Computed values

[DFT (LDA)] ZnTiGa2 (space group P4/mmm): wavenumber of the lowest-lying optical phonon at the Brillouin zone centre (negative if imaginary) = 155.7 cm⁻¹
[DFT (LDA)] Ti4C3 (space group R3m): mean density of states in a window of roughly ±0.2 eV centred on EF = 0.516 states/eV per atom
[DFT (LDA)] wurtzite AlN (space group P63mc), +2% uniaxial strain along [0001], other dimensions held: calculated band gap = 4.21 eV; vs experimental value: unstrained AlN (P63mc): band gap 6.28 eV
[LC-ωPBE] ZnAlAsS (space group R3m), -3.6% biaxial strain in the (0001) plane: calculated lowest direct band-gap energy E_dir = 6.935 eV
[PET-OMAD-S (machine-learned potential)] monoclinic PbSnGe₄S₂Te₄ (space group Cm): atomic volume = 25.8 Å³ per atom
[vdW-DF] monoclinic ScGaMgSe₂Te₂ (space group C2): E_f = -0.97 eV atom⁻¹
[DFT-PBEsol] orthorhombic AlGaZn₂La (space group Imm2): wavenumber of the lowest-lying optical phonon at the Brillouin zone centre (negative if imaginary) = 85.24 cm⁻¹
[DFT (LDA)] tetragonal Cd₂Au₃ (space group I4/mmm) (remark: doubtful: it includes the strain energy of another functional's geometry): E_f = -0.12 eV atom⁻¹